Calculated properties

Task: estimate the rev-vdW-DF2 result for In2BrI (Amm2).
Answer: hole mass (harmonic mean over directions) 0.313 m_e

Q: What does PBE+D3(BJ) give for a sheet of ScAgP2S6 (P-31c) (1 layer) (remark: doubtful)?
A: The hole mass (harmonic mean over directions) is 0.783 m_e.

Task: estimate the r²SCAN+D3(BJ) result for a nanosheet of H4MgCdO4 (C2/m) (2-layer-thick film).
Answer: hole mass (harmonic mean over directions) 1.121 m_e

Task: estimate the GGA-PBE result for Ba2SrCaTi4O12 (Imm2).
Answer: hole mass (harmonic mean over directions) 1.198 m_e